Computed values

formula, symmetry, system, functional, remark, magnesium-25 quadrupole coupling constant eQV_zz/h [MHz], Voronoi atomic spin population ρ [electrons]
MgO, #225, "Ge on the Mg site (Ge(Mg)), charge +1, spin 1/2, about Oh symmetry, nucleus: Mg with 6 O at 2.07 to 2.15 Å, 4.24 Å from the atom with the most spin, mean of 6 alike", PBEsol on HSE06 geometries, this charge is never the stable one, 1.99, 0.009